crystal & space group & system & method & remark & substitution energy [eV] \\
\hline
Mg3RuZn8 & #156 & copper dopant on a magnesium site (next to 1 Mg, 3 Ru and 12 Zn), 1 out of 9 & WC & doubtful: it includes the strain energy of another functional's geometry & 1.14 \\
CdSnZnO3 & #11 & lithium dopant on a zinc site, 1 out of 4 & HSE06+D3(BJ) & doubtful: it includes the strain energy of another functional's geometry & -0.10 \\
Mg2SiO4 & Cmc21 & Sn substituting for Si, 1 in 6 & HSE06 & - & 3.91 \\
SrAl4O7 & #15 & sodium dopant on an aluminum site (site 1 of 2), 1 out of 8 & HSE06 & - & 8.68 \\
Ag2ZnSiS4 & #7 & copper dopant on a zinc site, 1 out of 4 & PBEsol & - & 1.44 \\
KGeH3 & #11 & antimony dopant on a germanium site, 1 out of 6 & r2SCAN+rVV10 & doubtful: it includes the strain energy of another functional's geometry & 1.70 \\
TaMo3Ge7Si & #6 & manganese dopant on a molybdenum site (next to 9 Ge), 1 out of 6 & r²SCAN & - & 1.27 \\
BaCdOSe & #186 & aluminum dopant on a cadmium site, 1 out of 8 & vdW-DF2 & doubtful: it includes the strain energy of another functional's geometry & -1.26 \\